{"formula": "amorphous Al73Si27 oxide", "xc": "r²SCAN", "remark": "a learned potential made the glass", "dielectric constant κ (static)": 7.14}
{"formula": "amorphous Ge34Sb13Se30Te23", "xc": "r²SCAN+rVV10", "remark": "a learned potential made the glass", "density [g/cm3]": 5.173, "Young modulus [GPa]": 24.6, "average CN": 2.86, "mean bond length [Å]": 2.621, "ΔE_form [eV/atom]": -0.0596}
{"formula": "amorphous Ge21As21S58", "xc": "r²SCAN", "remark": "a learned potential made the glass", "dielectric constant κ (static)": 7.92}
{"formula": "amorphous Si37C18N23H22 (density 2.728 g/cm³)", "xc": "r²SCAN with HSE06's shift", "remark": "a learned potential made the glass; this method failed a lab check: refractive index", "refractive index at a wavelength of 633 nm": 2.384}